r²SCAN+rVV10 run on polar orthorhombic (Pca21) Hf0.5Zr0.5O2 with La on 6.25% of the cation sites and compensating vacancies on 1.56% of the O sites, (001) film at +3% biaxial strain, one quasi-random Hf15Zr15La2O63 cell (remark: not checked against measurements) finished: tr(ε^S)/3 (static, relative) = 28.4, out-of-plane static dielectric constant at fixed strain = 30.1, tr(ε_∞)/3 = 4.82, static dielectric tensor component ε_11 at fixed strain, with 1 along the long axis a = 22.2, static dielectric constant along b at fixed strain = 32.9, ε_33^S (static, polar axis c) = 30.1
r²SCAN+rVV10 run on m-Hf₀.₅Zr₀.₅O₂ (space group P21/c) with substitutional La at 12.5% and Ce at 6.25% of cation sites plus charge-compensating vacancies at 3.12% of O sites, stress-free, Hf₁₃Zr₁₃La₄Ce₂O₆₂ SQS supercell, one configuration finished: tr(ε^S)/3 (static, relative) = 20.7, lowest principal static dielectric constant at constant strain = 18.0, intermediate principal static dielectric constant (strain-clamped) = 21.3, largest principal static dielectric constant at fixed strain = 23.0
HSE06 run on polar o-phase of ZrO₂ (space group Pca2_1) doped with Mo at 6.25% of cation sites and charge-balanced by vacancies on 3.12% of cation sites, stress-free, Zr₂₉Mo₂O₆₄ SQS supercell, one configuration finished: tr(ε^S)/3 (static, relative) = 28.2, static dielectric tensor component ε_11 at fixed strain, with 1 along the long axis a = 23.2, static dielectric constant along b at fixed strain = 29.3, ε_33^S (static, polar axis c) = 32.0
PBEsol run on polar orthorhombic (Pca21) ZrO2 with Si on 6.25% of the cation sites and Ce on 6.25% of the cation sites, stress-free, one quasi-random Zr28Si2Ce2O64 cell finished: tr(ε^S)/3 (static, relative) = 29.8, static dielectric tensor component ε_11 at fixed strain, with 1 along the long axis a = 25.1, static dielectric constant along b at fixed strain = 32.5, ε_33^S (static, polar axis c) = 31.7